First-principles data

Calculations on Sn2SSe [Pmm2] with PBE yield a distance from tin to the furthest atom in its first coordination sphere of 3.249 Å.

With PBE, we obtain for eta-AuSn4 [Ccce] (+1.6% (010) biaxial strain) a distance from tin to the furthest atom in its first coordination sphere of 3.099 Å and a strain component in the direction normal to (010) of -1.933 %.